Within r2SCAN, Cs2SrPu3O12 (R-3m) is found to have a hole mass (in the ab plane) of 7.7 m_e. Ta4GaC2P (P-6m2) was studied in r2SCAN (remark: metallic, and in good metals electrons carry most of the heat), where its electronic thermal conductivity by Wiedemann Franz at 300 K equals 35 W/(m K), its bulk over shear modulus equals 1.67, its longitudinal sound speed equals 5.61 km/s, its transverse sound speed equals 3.24 km/s, its mean sound speed equals 3.59 km/s, its Debye temperature equals 445 K and its minimum lattice thermal conductivity equals 1.2 W/(m K). Within r2SCAN+rVV10, CsMnZrS3 (Cmcm) is found to have a computed whole band gap of the insulating spin of 1.14 eV. Within HSE06, Eu2I3Br (P3m1) is found to have a computed least direct gap of 3.06 eV and a computed band gap with spin-orbit coupling of 2.72 eV.